Computed values

| crystal | space group | system | theory | remark | surface energy [J/m2] | expt. |
|---|---|---|---|---|---|---|
| LaFeTeO6(10-12) surface | P-31c | - | r2SCAN | - | 0.99 | - |
| Ba2ZnWO6 | Fm-3m | (111) surface | r2SCAN+rVV10 | may be polar | 1.75 | - |
| C2H6N4S2 (2,5-dithiobiurea) | C2/c | (111) surface | r2SCAN+rVV10 | may be polar | 0.50 | - |
| intermetallic TaVCo(011) surface | Amm2 | - | r2SCAN | - | 2.88 | - |
| D023 HfAl3 | I4/mmm | (114) surface | r2SCAN | - | 1.49 | - |
| intermetallic Na3Sc2Pb3(10-10) surface | P6_3/mcm | - | r2SCAN | - | 0.54 | - |
| Ga7SbSe20(001) surface | Cm | - | r2SCAN+rVV10 | - | 0.20 | - |
| ZrIr7N16 | P1 | (11-1) surface | r2SCAN | - | 1.40 | - |
| silver zinc indium sulfide AgZn2InS4 | I-4 | (110) surface | r2SCAN+rVV10 | - | 0.95 | - |
| diamond cubic silicon(111) surface | Fd-3m | - | r2SCAN+rVV10 | - | 1.91 | surface energy = 1.24 J/m² ((111) face, at low temperature) |
| molybdenum cobalt silicide Mo11CoSi24 | P1 | (110) surface | r2SCAN | may be polar | 1.80 | - |
| strontium niobium oxide SrNb2O4 | Pbcm | (010) surface | r2SCAN+rVV10 | - | 1.33 | - |